Computed values

| crystal | case | functional | remark | log10 of the uptake rate on Ru(0001) over that on SiOCH (150 °C) | log10 of the uptake rate on Ru(0001) over that on SiOCH (250 °C) | log10 of the uptake rate on Ru(0001) over that on SiOCH (350 °C) |
|---|---|---|---|---|---|---|
| bare Ru(0001) versus methylated amorphous SiO2 (a model of SiOCH), with 2.8 Si-CH3 and 1.4 OH per nm² | initial uptake of bis(cyclopentadienyl)ruthenium after the inhibitor butanal (100 Pa; a full layer wherever it stays), precursor at 10 Pa | transition-state theory on rev-vdW-DF2//r²SCAN+rVV10 (no better than guessing on published processes) | this method missed its lab check on sticking probabilities; first steps on ideal surfaces, not a film's selectivity; one patch of a glass that a learned potential made; the slab may have a lower form; this approach missed its lab check on selectivity; uptake on Ru(0001) may be too high; uptake on SiOCH may be too low | 4.3 | 2.5 | 1.6 |